Computed values

Q: What does DFT (LDA) give for the (11-20) face of CdHgSSe (P3m1) (6.4 Å thick film)?
A: The electron affinity χ is 4.12 eV.

Q: What does DFT-PBEsol give for a neutral Se vacancy (site 2 of 3) in Pb7S3Se3Te (Cm) (42-atom cell, from the pure elements) (remark: doubtful: it relaxed to a cell whose proportions differ from the given one's by over 8%)?
A: The defect formation energy is 2.24 eV.

Q: What does DFT (r2SCAN) give for a neutral Sb antisite on the Ga site (site 4 of 5) in Ga5P4Sb (Cm) (30-atom supercell, elemental reference states)?
A: The defect formation energy is 2.93 eV.

Q: What does DFT-PBEsol give for a neutral Si vacancy (site 3 of 3) in Co2Ni2Si3Ge5 (Cm) (36-atom supercell, elemental reference states)?
A: The defect formation energy is 1.83 eV.

Task: estimate the r2SCAN+D3(BJ) result for the (100) face of CaPd2PAs (I4mm) (8.4 Å thick film).
Answer: computed band gap Eg 0.00 eV

Q: What does hybrid DFT (HSE06) give for the (010) face of CuBiO2 (C2/m) (5.4 Å thick film)?
A: The computed band gap Eg is 2.16 eV.

Q: What does DFT-PBEsol give for Sc3ZnN (R-3c)?
A: The volume per atom is 16.4 Å³/atom.

Q: What does DFT-PBEsol give for a Cu-on-In substitution in Cu3Au-type Pt3In (substituted fraction x = 1/8)?
A: The ΔE_sub is 1.50 eV.

Task: estimate the DFT (LDA) result for the (11-20) face of SrAuAs (P6_3/mmc) (6.7 Å thick film) (remark: doubtful: it includes the strain energy of another functional's geometry).
Answer: surface energy 1.09 J m⁻²

Q: What does DFT-PBEsol give for the (001) surface of NaFeF3 (Pnma) (8.1 Å film)?
A: The electronic DOS in a window of about ±0.2 eV centered on the Fermi energy is 0.636 states/eV per atom, the spin polarisation in the vicinity of the Fermi level is -100 % and the largest on-site spin moment is 3.512 μB.

Q: What does PBEsol+DMFT give for NbSe2 (Cmcm)?
A: The max. long-lived d moment (PM state) is 0.319 μB, the highest instantaneous on-site magnetic moment of the d electrons is 1.720 μB and the mass enhancement m*/m is 1.235.

Q: What does DFT (r2SCAN) give for Hf3ZrRh2 (P4/mmm)?
A: The electronic DOS in a window of about ±0.2 eV centered on the Fermi energy is 0.726 states/eV per atom.

Task: estimate the DFT-PBEsol result for the (10-10) surface of Ni2Zn2Ge (P-3m1) (3.4 Å film).
Answer: surface energy 1.85 J m⁻²

Q: What does DFT-PBEsol give for the (100) face of CaTaIr (P4/nmm) (4.5 Å thick film)?
A: The computed band gap Eg is 0.00 eV.

Task: estimate the DFT (r2SCAN) result for a Ta-on-Nb substitution in NbAu2 (P6/mmm) (substituted fraction x = 1/9).
Answer: lattice constant a 4.660 Å, lattice constant c 2.744 Å, ⟨dNN⟩ (dopant site, 14-fold coordination) 2.981 Å and volumetric strain based on volume per atom -0.057 %

Q: What does hybrid DFT (HSE06) give for MnCoPdAu6 (Cm)?
A: The magnetization M is 0.75 μ_B/atom.